[LAK] HfVMn4 [F-43m], neutral vanadium-site vacancy, simulation box of 24 atoms (remark: doubtful): electronic DOS in a window of about ±0.4 eV centered on the Fermi energy = 0.845 states/eV per atom, near-EF spin polarization = -8.64 %, total magnetization of the cell = 30.08 μ_B, maximum site-projected spin moment = 2.981 μ_B
[r²SCAN] Ca2Ir4ZnGa3 [P-4m2], neutral Ir-site vacancy (site 2 of 3), simulation box of 40 atoms: mean outward relaxation of the nearest neighbours around the defect = -0.122 Å, largest host-atom relaxation distance = 0.155 Å
[PET-OMAD-S (machine-learned potential)] Hf3Sc3Au8 [Amm2]: Hill-averaged shear modulus GH = 54.52 GPa, Young's modulus (Voigt–Reuss–Hill average) = 143.0 GPa, highest Γ-point phonon frequency of the simulation cell = 233.6 1/cm, mixing energy relative to Sc3Au4 and Hf3Au4 in the I4/mmm structure = 8.913 meV/atom, polycrystalline Poisson's ratio ν (Hill average) = 0.312, polycrystalline P-wave velocity = 3.720 km s⁻¹
[HSE06] Mg3N2 [Ia-3], Fe substituting for Mg, 1 in 24: substitution energy E_sub = 1.3 eV
[PBEsol] Cu7Al6 [R-3m], (10-11) face, 4.1 Å thick film: surface formation energy = 1.5 J m⁻²
[WC] MgNiIn5 [P4/mmm], Ca-on-Mg substitution, 1 out of 4: electronic DOS in a window of about ±0.4 eV centered on the Fermi energy = 0.436 states/eV per atom
[PBEsol] In5GaN4As2 [P1]: electronic DOS in a window of about ±0.4 eV centered on the Fermi energy = 0.079 states/eV per atom
[PBEsol] Ge2STe [P2_1/m], (100) face, 5.8 Å thick film (remark: doubtful: the cell's symmetry or starting geometry may have kept it from a lower structure): calculated band gap = 0.7 eV